r2SCAN predicts that the complex formed by a Zn-on-Ga antisite defect and an O vacancy defect in InGaZnO4 (IGZO) in P2/m (cation-ordered structure, O site coordinated by 2 Ga + 2 Zn (mean distance 1.99 Å), total magnetic moment 1 μB for q = 0 and 0 μB for q = -1) (remark: one charge is never the lowest (negative U); one charge would lose its carrier to a band; such energies were too low in their lab check) has a Franck-Condon photoionization energy for electron release from charge -1 of 0.97 eV and a vertical transition energy for radiative hole capture, initial charge state -1 of 0.82 eV.